DFT results

| Compound | System | Theory | Remark | Equilibrium charge state over the entire bandgap of amorphous InGaZn4O7 [e] |
|---|---|---|---|---|
| oxygen-vacancy–fluorine complex near the interface of an amorphous Al2O3 film on amorphous InGaZn4O7 | 2.2 Å into the amorphous InGaZn4O7 from interface 1 | r2SCAN | one site in one model; shallow levels aren't counted | 1 |